Calculated properties

Calculations on a Zr atom occupying a Ta lattice site (site 1 of 2) in tetragonal Ta3Nb4 in I4/mmm, #139 (1 in 15) with PET-OMat-S (machine-learned potential) yield a ΔE_sub of 0.3 eV.